Simulation summary

formula & functional & remark & Allen-Feldman thermal conductivity (600 K) [W/(m K)] \\
\hline
a-In2O3-SnO2 (36.1 mol% SnO2, balance In2O3) & r2SCAN+rVV10 & a learned potential made the glass; this method failed its lab check; its conductivities tend to be low & 0.851 \\